{"compound": "baddeleyite-type HfO2", "system": "pair made of a Ca substitutional on Hf and a H interstitial defect, charge 0, spin 1/2, about C1 symmetry, nucleus: Ca with 1 H at 2.18 Å and 7 O at 2.21 to 2.48 Å, part of the defect, 2.48 Å from the atom with the most spin", "method": "HSE06", "remark": "this charge is never the stable one; the isotropic part lacks core polarization", "isotropic ⁴³Ca hyperfine coupling a [MHz]": -0.28, "axial ⁴³Ca hyperfine coupling b (A∥ = a + 2b) [MHz]": -1.24}
{"compound": "α-Al2O3", "space_group": "R-3c", "system": "Ca on Al's site next to interstitial H, charge +2, spin 1, about C1 symmetry, nucleus: Ca with 6 O at 2.08 to 2.42 Å, part of the defect, 4.11 Å from the atom with the most spin", "method": "HSE06", "remark": "the isotropic part lacks core polarization", "isotropic ⁴³Ca hyperfine coupling a [MHz]": -13.3, "axial ⁴³Ca hyperfine coupling b (A∥ = a + 2b) [MHz]": -1.57}